Cs₂Te₃ (Cmc2₁), antimony substituting for tellurium, Wyckoff position 4a (0, 0.28, 0.65)
functional: HSE06
E(0/+) - E_VBM: 0.17 eV
E_CBM - E(0/+): 0.99 eV

ZnCd₂Te₂Se (Cmc2₁), cadmium monovacancy
functional: r2SCAN+rVV10 with HSE06 band edges
remark: further charges may be stable
PL band width W(300 K) for electron capture by the -1 state: 0.31 eV

CdZnSe (50% Cd) (P6₃mc), configurationally random alloy
functional: r2SCAN+rVV10
mixing energy: 11.8 meV/atom
regular-solution interaction parameter: 0.094 eV per shared site
ρ_calc: 5.52 g/cc
excess volume relative to Vegard's law: -0.3 %

LiVO(PO4) (Pnma), (001) surface, ending in half a plane of O over V, O, P, Li2O4, P, O, V and 4 O, from the bulk band edges
functional: HSE06
E_vac − E_VBM: 6.8 eV

AlGaSrS₄ (P4/nbm), magnesium substituting for aluminum
functional: r2SCAN with HSE06 band edges
remark: further charges may be stable
number of unpaired electrons per defect of charge 0: 1
number of unpaired electrons per defect of charge -1: 0.00

LaSiP₃ (P2₁/c), hydrogen interstitial defect, defect formation energy minimized over growth conditions
functional: r2SCAN with HSE06 band edges
formation energy (EF = Eg/2): 1.11 eV

SnCdF₆ (R3̄), cadmium-on-tin antisite defect, defect formation energy minimized over growth conditions
functional: r2SCAN with HSE06 band edges
remark: further charges may be stable
formation energy (EF = Eg/2): 2.34 eV

alpha-Si3N4 (P31c), Ba on Si's site, site 6c at 0.08 0.51 0
functional: DD-RSH-CAM
E(-/0) - E_VBM: 3.48 eV
E_CBM - E(-/0): 3.82 eV
E(2-/-) - E_VBM: 3.70 eV
E_CBM - E(2-/-): 3.60 eV